a-InGaZnO (In:Ga:Zn = 1:4:1), O atom (bonded to 2 Ga and 1 Zn; 3.10 Å from the defect) at an O vacancy (charge 0; the missing O was bonded to 2 Ga and 1 Zn; nearest metals Ga at 1.6 Å, Zn at 1.7 Å, Ga at 2.2 Å, Ga at 2.6 Å and In at 3.3 Å) / r²SCAN (remark: such values missed their lab check; a learned potential made the glass) / quadrupole coupling C_Q of ¹⁷O 5.81 MHz / field-gradient asymmetry η 0.29
a-InGaZnO (In:Ga:Zn = 3:2:1), O atom (bonded to 3 In and 1 Ga; 2.98 Å from the defect) at an O vacancy holding one H (charge -1; as H on metal; the missing O was bonded to 2 In and 1 Ga; nearest metals In at 1.9 Å, In at 2.1 Å, Ga at 2.4 Å, Ga at 3.3 Å and Ga at 3.4 Å) / HSE06 on r²SCAN geometries (remark: such values missed their lab check; a learned potential made the glass; it may ionize in a larger cell; metals trap two of the electrons, and in HSE06 such forms are almost never as stable as charge +1) / quadrupole coupling C_Q of ¹⁷O 3.55 MHz
amorphous Ga-Zn oxide (Ga:Zn = 5:1), O atom (bonded to 3 Ga; 2.89 Å from the defect) at an O vacancy holding one H (charge -1; as H on metal; the missing O was bonded to 2 Ga and 1 Zn; nearest metals Ga at 1.6 Å, Ga at 1.6 Å, Zn at 2.3 Å, Ga at 2.9 Å and Ga at 3.1 Å) / r²SCAN (remark: such values missed their lab check; a learned potential made the glass; metals trap two of the electrons) / quadrupole coupling C_Q of ¹⁷O 6.21 MHz / field-gradient asymmetry η 0.13
amorphous InGaZnO4 quenched at 270 K/ps, O atom (bonded to 1 In and 2 Ga; 2.61 Å from the defect) at interstitial H (charge +1; as a hydroxyl; nearest metals Ga at 2.4 Å, Zn at 2.5 Å, Ga at 3.2 Å, Ga at 3.3 Å and In at 3.4 Å) / r²SCAN (remark: such values missed their lab check; a learned potential made the glass) / quadrupole coupling C_Q of ¹⁷O 4.95 MHz / field-gradient asymmetry η 0.77
a-InGaZnO (In:Ga:Zn = 3:1:1), O atom (bonded to 3 In and 1 Zn; 2.70 Å from the defect) at an O vacancy (charge 0; the missing O was bonded to 3 In; nearest metals In at 1.7 Å, In at 1.9 Å, In at 2.0 Å, In at 3.6 Å and Zn at 3.7 Å) / HSE06 on r²SCAN geometries (remark: such values missed their lab check; a learned potential made the glass) / quadrupole coupling C_Q of ¹⁷O 4.45 MHz
Ga-Zn-O in the amorphous phase (Ga:Zn at. ratio 2:1), O atom (bonded to 2 Ga and 2 Zn; 2.68 Å from the defect) at interstitial H (charge -1; as H on metal; nearest metals Ga at 1.7 Å, Zn at 1.8 Å, Ga at 2.2 Å, Zn at 3.0 Å and Ga at 3.1 Å) / LAK on r²SCAN geometries (remark: such values missed their lab check; a learned potential made the glass; usually not the lowest form at this charge) / quadrupole coupling C_Q of ¹⁷O -1.84 MHz
In-Ga-O in the amorphous phase (In:Ga at. ratio 1:2), O atom (bonded to 3 Ga; 2.57 Å from the defect) at an O vacancy (charge +2; the missing O was bonded to 2 Ga; nearest metals Ga at 1.9 Å, Ga at 2.7 Å, Ga at 2.8 Å, In at 2.8 Å and Ga at 3.1 Å) / r²SCAN (remark: such values missed their lab check; a learned potential made the glass) / quadrupole coupling C_Q of ¹⁷O 6.66 MHz / field-gradient asymmetry η 0.14
amorphous In-Zn oxide (In:Zn = 1:2), O atom (bonded to 2 In and 2 Zn at 1.99 to 2.26 Å), defect-free, quenched sample 5 / r²SCAN (remark: such values missed their lab check; a learned potential made the glass) / quadrupole coupling C_Q of ¹⁷O -1.57 MHz / field-gradient asymmetry η 0.50
In-Ga-O in the amorphous phase (In:Ga at. ratio 1:5), O atom (bonded to 2 In and 1 Ga at 1.90 to 2.21 Å), non-defective cell, melt-quench realization 5 / HSE06 on r²SCAN geometries (remark: such values missed their lab check; a learned potential made the glass; the sign means little, as η is near 1) / quadrupole coupling C_Q of ¹⁷O 5.52 MHz
a-InGaZnO (In:Ga:Zn = 2:1:3), O atom (bonded to 2 In and 1 Ga; 1.56 Å from the defect) at interstitial H (charge -1; as a hydroxyl; nearest metals Zn at 2.3 Å, In at 2.5 Å, Zn at 2.6 Å, In at 2.8 Å and In at 2.8 Å) / LAK on r²SCAN geometries (remark: such values missed their lab check; a learned potential made the glass; it may ionize in a larger cell; metals trap two of the electrons, and in HSE06 such forms are almost never as stable as charge +1) / quadrupole coupling C_Q of ¹⁷O 2.19 MHz
a-InGaZnO (In:Ga:Zn = 1:1:4), O atom (neighbours Ga at 1.86 Å (which has 3 O), Zn at 1.94 Å (4 O), In at 2.05 Å (6 O); 3.19 Å from the defect) at an O vacancy holding one H (charge -1; as H on metal; the missing O was bonded to 1 Ga and 2 Zn; nearest metals Zn at 1.4 Å, Ga at 1.8 Å, Zn at 2.0 Å, Zn at 3.4 Å and In at 3.6 Å) / HSE06 on r²SCAN geometries (remark: such values missed their lab check; a learned potential made the glass; it may ionize in a larger cell; metals trap two of the electrons, and in HSE06 such forms are almost never as stable as charge +1) / quadrupole coupling C_Q of ¹⁷O 5.25 MHz / field-gradient asymmetry η 0.87
a-InGaZnO (In:Ga:Zn = 1:3:6), O atom (bonded to 1 Ga and 3 Zn; 2.86 Å from the defect) at an O vacancy holding one H (charge +1; as H on metal; the missing O was bonded to 2 Ga and 1 Zn; nearest metals Ga at 1.8 Å, Ga at 1.8 Å, Zn at 2.6 Å, Zn at 3.2 Å and Ga at 3.4 Å) / HSE06 on r²SCAN geometries (remark: such values missed their lab check; a learned potential made the glass; the sign means little, as η is near 1) / quadrupole coupling C_Q of ¹⁷O -3.75 MHz